First-principles data

formula & space group & case & theory & remark & result \\
\hline
hexagonal zirconium ruthenium phosphide & - & - & r²SCAN & - & mean linear thermal expansion (1000 K) 9.3 ppm/K; mean linear thermal expansion (1300 K) 9.3 ppm/K \\
OPbYb3 & Pm-3m, no. 221 & positive charge carriers (holes) & r2SCAN + spin-orbit coupling & The undoped crystal's own electrons and holes change the coefficient by 10 μV/K or more up to 10²¹ per cm³ at 300 K, up to 10²¹ at 600 K and up to 10²¹ at 900 K, and the second set's often at heavier doping and lower temperature too. Those values, of which some even have their sign reversed, hang on the overlap, and on giving electrons and holes the same relaxation time. r2SCAN can close a real gap; The holes are so heavy that they may hop rather than move in bands, which the calculation assumes & Seebeck coefficient at 300 K (doping 1e+18 per cm³) -65 μV/K; Seebeck coefficient at 300 K (doping 1e+19 per cm³) -65 μV/K; Seebeck coefficient at 300 K (doping 1e+20 per cm³) -66 μV/K; Seebeck coefficient at 300 K (doping 1e+21 per cm³) -72 μV/K \\